First-principles data

formula & space group & system & theory & remark & ΔE$_{f}$ [eV atom⁻¹] & lab value \\
\hline
CdHgSe$_{2}$ & #123 & started as P4/mmm & SevenNet-l3i5 (machine-learned potential) & - & -0.26 & - \\
H$_{4}$NaRb$_{3}$ & #47 & - & PET-OMat-S (machine-learned potential) & - & -0.14 & - \\
GeSi$_{14}$Sn & #38 & - & SevenNet-0 (machine-learned potential) & - & 0.02 & - \\
B$_{2}$FePd & #26 & - & SevenNet-l3i5 (machine-learned potential) & doubtful: it relaxed to a cell whose proportions differ from the given one's by over 8% & -0.15 & - \\
Ge$_{5}$Sn$_{3}$ & #156 & - & PBEsol & - & 0.05 & - \\
MnMoP$_{3}$Ta & #146 & - & AM05 & doubtful: it includes the strain energy of another functional's geometry & -0.67 & - \\
Co$_{2}$SSe & #156 & - & LDA & - & -0.28 & - \\
ruthenium diselenide & #164 & - & PBE+D3(BJ) & - & -0.16 & RuSe2 (Pa-3): formation enthalpy = -38.6 kcal/mol (298 K) \\